Zr6MnGe2 in P-62m; DFT-r2SCAN; unscreened Drude plasma energy 2.52 eV; lowest principal unscreened plasma frequency 1.93 eV; lowest-energy plasmon 16.99 eV; Q_LSP (−ε′/ε″) at 633 nm 0.02; solar absorptance of an opaque sample 43 %; daylight transmission at 10 nm thickness 25 %
FeMnTi2 in No. 123; DFT-r2SCAN; formation energy from the elements -0.2 eV per atom
Cu4Si2Zr in No. 136; DFT-r2SCAN; bulk modulus 158 GPa
AsNbO6Sr in No. 149; r²SCAN shifted to the HSE06 gap; real part of the refractive index at 589 nm with the electric field perpendicular to c 2.03; real part of the refractive index for E ∥ c at 589 nm 1.88
Ca2Mg3Au2 in C2/m; DFT-r2SCAN; bulk modulus 49 GPa
MgMn5O8 in No. 119; DFT-HSE06; theoretical minimum vertical gap between the valence and conduction bands 2.80 eV
CaO11P4 in No. 14; r²SCAN shifted to the HSE06 gap; static refractive index n(0) 1.50; high-frequency dielectric constant 2.26; index of refraction at 589 nm 1.51; birefringence Δn at long wavelengths 0.027; refractive-index anisotropy at 589 nm 0.028; Abbe no. 80 [measured: CaO11P4 (phase not stated): refractive index 1.499 (at 589 nm, greatest principal value)]
OZr6 in No. 163; DFT-r2SCAN; unscreened Drude plasma energy 1.88 eV; lowest principal unscreened plasma frequency 1.65 eV; lowest-energy plasmon 9.75 eV; solar absorptance of an opaque sample 41 %; daylight transmission at 10 nm thickness 18 %; energy width ΔE of the hyperbolic window 0.00 eV
Y4ZrSb5 in I4/m; r²SCAN+rVV10; formation energy from the elements -1.3 eV per atom
CoCr2V8 in No. 12; DFT-r2SCAN; bulk modulus 217 GPa
CaHfN4Zr2 in No. 74; DFT-r2SCAN; average atomic basin volume of calcium from Bader analysis 10.5 Å³; average atomic basin volume of hafnium from Bader analysis 11.5 Å³; average atomic basin volume of zirconium from Bader analysis 11.5 Å³; average atomic basin volume of nitrogen from Bader analysis 13.5 Å³
Cl8CuMn2Sn in No. 10; DFT-HSE06; theoretical energy gap 0.7 eV